Simulation summary

HfSi2GeO8 in P-1, at 12 GPa by DFT-PBEsol → hole conductivity effective mass (directional harmonic mean) 1.518 mₑ
double perovskite Ba$_2$YNbO$_6$ by DFT-r2SCAN (remark: doubtful) → hole conductivity effective mass (directional harmonic mean) 1.451 mₑ
rhombohedral NiHfO$_3$ in R3c by DFT-PBEsol (remark: doubtful) → hole conductivity effective mass (directional harmonic mean) 5.666 mₑ
Ag3Cl2Br in Immm by revPBE (remark: doubtful) → hole conductivity effective mass (directional harmonic mean) 0.796 mₑ
β-SnSe in Cmcm by rev-vdW-DF2 (remark: doubtful: the gap is so narrow that the bands may be inverted) → hole conductivity effective mass (directional harmonic mean) 0.073 mₑ [experiment: SnSe (orthorhombic, distorted NaCl, Pnma): hole mass 0.15 m_e]
triclinic SnSiGeO$_6$ in P1, ε$_{biax}$ = +2.4% in the (010) plane, all other strains zero by DFT-PBEsol (remark: doubtful) → hole conductivity effective mass (directional harmonic mean) 4.243 mₑ
tetragonal SnO$_2$ in P4$_2$/nmc by LDA+U (remark: doubtful) → hole conductivity effective mass (directional harmonic mean) 1.069 mₑ
TiO2(B) in C2/m, +0.8% biaxial strain in the (001) plane by GFN1-xTB (tight binding) (remark: doubtful) → hole conductivity effective mass (directional harmonic mean) 3.128 mₑ [experiment: unstrained TiO2 (anatase, I41/amd): hole mass 0.8 m_e (298 K)]
monoclinic AgLi$_7$O$_4$ in Cm by LAK (remark: doubtful) → hole conductivity effective mass (directional harmonic mean) 4.572 mₑ
monoclinic AlB$_7$N$_6$P$_2$ in Cm, under 1.5 GPa pressure by PBE+D4 → hole conductivity effective mass (directional harmonic mean) 0.423 mₑ
orthorhombic ordered Ga$_{0.5}$Al$_{0.5}$P in Pmc2$_1$, +2.4% [001] uniaxial strain, lateral dimensions fixed by PBE+D3(BJ) → hole conductivity effective mass (directional harmonic mean) 0.336 mₑ
trigonal ordered ZnSe$_{0.5}$S$_{0.5}$ in P3m1 by GLLB-SC → hole conductivity effective mass (directional harmonic mean) 0.388 mₑ